Calculated properties

r2SCAN gives ε-lutetium sulfide (for T = 600 K) a third- to second-order force ratio F_3/F_2 in percent at classical thermal displacements of 26, a percentage share of four-phonon interactions in the scattering of heat-conducting phonons of 11 and a percentage of lattice thermal conductivity from wave-like tunnelling of 6.